[HSE06] monoclinic hafnium dioxide, Zr atom occupying a Hf lattice site, charge -1, spin 1/2, about C1 symmetry, nucleus: Hf with 7 O at 2.06 to 2.25 Å, 3.41 Å from the atom with the most spin (remark: hardly checked against measurements for such a metal; the orbital term is left out, and may be large; the isotropic part lacks core polarization): isotropic ¹⁷⁷Hf hyperfine coupling a = 12.9 MHz, axial ¹⁷⁷Hf hyperfine coupling b (A∥ = a + 2b) = -0.69 MHz
[HSE06] HfZrO4 (space group Pc), C on O's site, polar orthorhombic phase, Hf and Zr in alternate (001) planes, charge +3, spin 1/2, on the O site with 2 Hf and 2 Zr at a mean 2.19 Å, about C1 symmetry, nucleus: Hf with 7 O at 2.03 to 2.25 Å, 3.2 Å from the atom with the most spin (remark: the isotropic part lacks core polarization): isotropic ¹⁷⁷Hf hyperfine coupling a = 30.8 MHz, axial ¹⁷⁷Hf hyperfine coupling b (A∥ = a + 2b) = 1.91 MHz